Calculated properties

Q: What does PBEsol give for Cr<sub>3</sub>WSb<sub>8</sub> (space group No. 89) ((110) in-plane biaxial strain of -3.6%, no out-of-plane cell relaxation) (remark: without LO-TO splitting)?
A: The highest Γ-point phonon frequency is 261 1/cm.

Q: What does PBEsol give for RbBrF<sub>2</sub> (space group No. 194) (remark: without LO-TO splitting)?
A: The highest Γ-point phonon frequency is 507 1/cm.

Task: estimate the r2SCAN result for Rh2Co3Ni (space group C2/m) (+2% uniaxial strain along [001]).
Answer: mean atomic volume 12.1 Å³/atom

Q: What does PBEsol give for CsClF<sub>6</sub> (space group No. 166)?
A: The formation energy from the elements is -1.32 eV/atom.

Q: What does LDA give for CaNi<sub>2</sub>B<sub>2</sub> (space group No. 15)?
A: The density of electronic states g(E) within roughly 0.2 eV on either side of the Fermi level is 0.264 states/eV per atom.

Q: What does r2SCAN give for In4N3P (space group Cm)?
A: The Debye temperature from elastic constants is 339.6 K.

Task: estimate the r2SCAN result for Pd<sub>8</sub>Ga (space group No. 139).
Answer: unit cell dimension a 8.280 Å, lattice constant c 3.875 Å, ρ 11.51 g/cc and average nearest-neighbour interatomic distance 2.726 Å

Task: estimate the PBEsol result for TiNiGe (space group No. 62) (+1.5% isotropic strain within the (001) plane).
Answer: mean atomic volume 13.7 Å³/atom

Q: What does HSE06 give for RbBeSb (space group No. 187)?
A: The calculated E<sub>g</sub> is 1.32 eV.

Q: What does r2SCAN+SOC give for TaMo<sub>5</sub> (space group No. 10) (+2% [100] uniaxial strain)?
A: The density of electronic states g(E) within roughly 0.2 eV on either side of the Fermi level is 0.474 states/eV per atom.

Q: What does LDA give for GeSiC (space group No. 156)?
A: The density of electronic states g(E) within roughly 0.2 eV on either side of the Fermi level is 0.191 states/eV per atom.

Q: What does PBEsol give for Mo<sub>3</sub>Ni (space group No. 223) (cell parameters taken from Ta<sub>3</sub>Ni) (remark: without LO-TO splitting)?
A: The highest Γ-point phonon frequency is 200 1/cm.

Task: estimate the PBEsol result for Si<sub>5</sub>C<sub>3</sub>Ge<sub>2</sub> (space group No. 119) (+0.8% isotropic strain within the (001) plane).
Answer: wavenumber of the lowest-lying optical phonon at the Brillouin zone centre (negative if imaginary) 70.89 1/cm

Q: What does PBEsol give for YCu3Si2 (space group Cmmm)?
A: The compression modulus is 131 GPa.

Task: estimate the PBEsol result for Ca<sub>2</sub>MgGa<sub>3</sub> (space group No. 166).
Answer: intrinsic resistivity at 300 K 15.4 uOhm cm

Q: What does HSE06 give for CuNiP (space group No. 216) (remark: doubtful: it includes the strain energy of another functional's geometry)?
A: The formation energy from the elements is -0.21 eV/atom.

Q: What does PBEsol+D3(BJ) give for Cs<sub>3</sub>H<sub>2</sub>F (space group No. 164)?
A: The electron effective mass is 0.53 m0.

Q: What does HSE06 give for Sr2SnPbBr8 (space group C2/m)?
A: The calculated E<sub>g</sub> is 3.47 eV.

Task: estimate the HSE06 result for ordered Mg<sub>0.75</sub>Zn<sub>0.25</sub>Se<sub>0.25</sub>Te<sub>0.75</sub> (space group No. 8) (+1.5% isotropic strain within the (100) plane) (remark: without LO-TO splitting).
Answer: highest Γ-point phonon frequency 283 1/cm

Task: estimate the r2SCAN result for CsBaP (space group No. 129).
Answer: mean atomic volume 43.0 Å³/atom

Q: What does PET-OMat-S (machine-learned potential) give for ordered Ta<sub>0.5</sub>Nb<sub>0.5</sub>Pt<sub>2</sub>Al<sub>3</sub> (space group No. 139)?
A: The mean atomic volume is 15.7 Å³/atom.

Q: What does HSE06 give for RhPtSi (space group F-43m)?
A: The calculated E<sub>g</sub> is 0.00 eV.

Task: estimate the HSE06 result for aluminum niobate (space group No. 65) (+3% axial strain along [100] at fixed cross-section).
Answer: calculated minimum direct band gap 2.950 eV, total energy per atom referenced to zero strain 16.34 meV atom⁻¹ and uniaxial stress (+ tensile, − compressive) 17.20 GPa

Task: estimate the PBEsol result for Rb<sub>2</sub>KTcO<sub>4</sub> (space group No. 82) (under an applied pressure of 5 GPa).
Answer: calculated E<sub>g</sub> 0.91 eV